First-principles data

HfTiN2Br2 [P21/m] by optB88-vdW → formation energy -1.89 eV/atom
WMoSi4(100) surface [C2/m, #12], 15.6 Å slab by AM05 → density of states within about 0.2 eV of the Fermi level 0.293 states/eV per atom
Nb2CoCuSn2(11-20) surface [P3m1, #156], 6.5 Å slab by PET-OMat-S (machine-learned potential) → surface energy 1.40 J/m2
PtSi4(101) surface [P4/nbm, #125], 5.4 Å slab by DFT-PBE → work function 4.81 eV
α-quartz BeF2 [P3121], (0001) surface, 7.0 Å film by HSE06@PBE → theoretical band gap 9.45 eV
CoNiCu2Al6 [P3m1], (11-20) surface, 6.1 Å film by DFT-r2SCAN (remark: doubtful: it includes the strain energy of another functional's geometry) → surface energy 1.69 J/m2
cobaltous chloride (CoCl2), free-standing 2D crystal by DFT-PBEsol → largest spin moment on one atom 2.431 μB
SnGe3Se2Te2 [P1, #1] by DFT-PBEsol → theoretical gap between filled and empty levels 0.124 eV
LiRuIn2(110) surface [Fm-3m, #225], 9.1 Å slab by DFT-r2SCAN → density of states within about 0.2 eV of the Fermi level 0.442 states/eV per atom
WSSe [R3m, #160], free-standing 2D crystal, 2 ML by PBE+D3(BJ) → cleavage energy 0.63 J/m2
Pb2SSe(11-20) surface [R-3m, #166], 4.2 Å slab by DFT-PBEsol → electron affinity 3.18 eV
InGaAlAs3 [Imm2, #44] by DFT (LDA) → mean electron effective mass 0.03 m_e
Ge2PBr, neutral missing bromine atom (v_Br) in a sheet, biaxial strain ε∥ = +2%, cell size 32 atoms by DFT-PBE (remark: doubtful: the moment doesn't fit the electron count, so bands are partly filled on this k-mesh) → net spin moment of the cell 0.564 μB, largest spin moment on one atom 0.197 μB
La3YAl4O12 [Im-3m, #229] by MACE-MPA-0+D3(BJ) (machine-learned potential) → volume 10.7 Å³/atom
Cs2NaAlCl6 [Fm-3m, #225], sodium-site lithium (Li_Na), 1/4 substitution by DFT-PBEsol → lattice constant a 10.15 Å, mean distance from the doped site to its 6 nearest neighbours 2.696 Å, change in volume per atom -1.597 %
Sn3Ge2SiN8 [C2/m, #12], tin-site indium (In_Sn) (6-fold site), 1/6 substitution by DFT-PBEsol → lattice constant a 10.46 Å, lattice constant b 6.040 Å, lattice constant c 6.111 Å, mean distance from the doped site to its 6 nearest neighbours 2.177 Å, change in volume per atom 0.326 %
NaYBi [I4/mmm, #139] by SevenNet-0 (machine-learned potential) → volume 33.6 Å³/atom
Co2NiSi6 [P-3m1], Fe substituting for Co, 12.5% Fe by AM05 → density of states within about 0.4 eV of the Fermi level 0.298 states/eV per atom
Mg2Hg2S3Se [R3m, #160] by DFT-PBE → volume 25.8 Å³/atom
YGa3(0001) surface [P63/mmc, #194], 6.8 Å slab by DFT-PBEsol → mean distance to the nearest neighbour 2.783 Å, distance between the film's outermost nuclei 4.579 Å, shortest distance between two atoms 2.640 Å
BiSbSeTe2 [R3m, #160], free-standing 2D crystal, 2 ML by r²SCAN+D3(BJ) (remark: doubtful) → ionization energy 4.78 eV
Zn3SSeTe [P3m1], neutral Se vacancy, 24-atom cell, from the pure elements by DFT-r2SCAN (remark: doubtful: it includes the strain energy of another functional's geometry) → formation energy 3.71 eV
In2PSb(11-20) surface [P3m1, #156], 17.8 Å slab by HSE06+D3(BJ) → theoretical band gap 0.63 eV
Mg5CdSSe2Te3 [Cm, #8] by PET-OMAD-S (machine-learned potential) → shear modulus (Hill average) 12.17 GPa, Young's modulus (Hill average) 33.21 GPa, highest zone-centre vibration of the computed cell 317.9 cm⁻¹, energy of mixing from Cd6SSe2Te3 and Mg6SSe2Te3 in the Cm structure 21.28 meV/atom
SnSi4Ge5 [I-4m2, #119], silicon-site gallium (Ga_Si) (site 1 of 2), 1/12 substitution by PET-MAD-S 1.6 (machine-learned potential) → substitution energy -0.29 eV
L10 MnGa [P4/mmm], (110) surface, 15.1 Å film by DFT-PBE → theoretical band gap 0.00 eV
LiTlGe(10-10) surface [P63mc, #186], 11.7 Å slab by DFT-PBE → density of states within about 0.2 eV of the Fermi level 0.228 states/eV per atom
GeSi2N4 [P21/m, #11], neutral nitrogen self-interstitial (N_i), 28-atom supercell, elemental reference states by SevenNet-0+D3(BJ) (machine-learned potential) → formation energy 3.66 eV
MgCuAs [P4/nmm, #129] by DFT-PBE → density of states within about 0.2 eV of the Fermi level 0.068 states/eV per atom
platinous sulfide (PtS) [P42/mmc, #131], sulfur-site arsenic (As_S), 12.5% As doping, -0.75% biaxial strain in the (001) plane by DFT-PBEsol → lattice constant a 3.449 Å, lattice constant c 6.210 Å, mean distance from the doped site to its 4 nearest neighbours 2.352 Å, change in volume per atom 1.701 %
B2Si13Sn15 [P1, #1], pair in the far arrangement by DFT-r2SCAN → shortest distance between the two B atoms 7.157 Å
rhodium monosilicide (RhSi) [P21/c, #14], (001)-oriented surface, 7.7 Å slab by MS2 (remark: doubtful: it includes the strain energy of another functional's geometry) → surface energy 1.74 J/m2